CsRbCdSnCl6 in R3 by HSE06+BSE → n at 589 nm including e–h interaction 2.246
AlCNSi in P3m1, -1.2% biaxial strain in the (0001) plane by HSE06+BSE → n at 589 nm including e–h interaction 2.493
Ag2AlGaO4 in P-3m1, 1 + 1 superlattice by HSE06+BSE → n at 589 nm including e–h interaction 2.485
SrSiN2 in I-42d, on the lattice of SrGeN2 by G0W0+BSE → n at 589 nm including e–h interaction 2.324
BaHLiO in P4/nmm by HSE06+BSE → n at 589 nm including e–h interaction 2.185
high-pressure clinoenstatite (MgO3Si), -2.25% biaxial strain in the (001) plane, other dimensions held by HSE06+BSE → n at 589 nm including e–h interaction 1.721 [experiment: unstrained MgO3Si (phase not stated): refractive index 1.65 (at 589 nm)]
Mg3O4Sr in Cmmm by HSE06+BSE → n at 589 nm including e–h interaction 1.904
ordered In0.5Ga0.5AlO3 in R3m by G0W0+BSE → n at 589 nm including e–h interaction 1.863
SrCu2O2 in I41/amd by HSE06+BSE → n at 589 nm including e–h interaction 2.545
Ga4CO4 in Cmc21 by HSE06+BSE → n at 589 nm including e–h interaction 2.078
A-type O3Y2, +0.8% biaxial strain in the (0001) plane by HSE06+BSE → n at 589 nm including e–h interaction 2.170 [experiment: unstrained O3Y2 (Ia-3): refractive index 1.914 (ceramic, at 587.6 nm)]
Al2CdO4 in P-42m by HSE06+BSE → n at 589 nm including e–h interaction 1.861
F5GaIn2 in I4mm, -1% uniaxial strain along [110] by G0W0+BSE → n at 589 nm including e–h interaction 1.903
rhombohedral double perovskite Ba2BiO6Ta by HSE06+BSE → n at 589 nm including e–h interaction 2.451
SrAl2SnO6 in R3 by HSE06+BSE → n at 589 nm including e–h interaction 1.979
BeMg2S3 in Cc, +1.5% shear strain between [010] and [001] by HSE06+BSE → n at 589 nm including e–h interaction 2.361